Computed values

| compound | case | functional | remark | A_iso(¹³⁹La) [MHz] | b(¹³⁹La) (A∥ = a_iso + 2b) [MHz] |
|---|---|---|---|---|---|
| A-type lanthanum(III) oxide | vanadium substituting for lanthanum, charge 0, spin 1, about C3v symmetry, nucleus: La with 7 O at 2.36 to 2.75 Å, 3.93 Å from the atom with the most spin, mean of 6 alike | r2SCAN on HSE06 geometries | hardly checked against measurements for such a metal; the isotropic part lacks core polarization | -2.66 | -0.24 |